Calculated properties

With hybrid DFT (HSE06), we obtain for intermetallic NiNbAl2 [P4/mmm] a theoretical band gap of 0.00 eV.
Calculations on In2Ga2AlP5 (indium gallium aluminum phosphide) [I-4m2] with DFT (r2SCAN) yield a theoretical band gap of 1.80 eV.